Calculated properties

compound	space group	case	method	remark	Fermi contact hyperfine constant of ⁷⁵As [MHz]	axial component T of the As-75 hyperfine tensor (A∥ = a_iso + 2T) [MHz]
zinc-blende GaAs	F-43m	C on As's site next to a vacancy of As, charge +1, spin 1/2, about Cs symmetry, nucleus: As with 4 Ga at 2.45 to 2.48 Å, 2.45 Å from the atom with the most spin, mean of 2 alike	DD-PBE0 on HSE06 geometries	this charge is never the stable one; the isotropic part lacks core polarization	18.6	9.21